Within BLYP, a Pd-for-Pt substitution (Pd_Pt) in Ca₃Pt₂In₃ in P31m, No. 157 (site fraction 1/6) (remark: doubtful: it includes the strain energy of another functional's geometry) is found to have a substitution energy of 0.45 eV.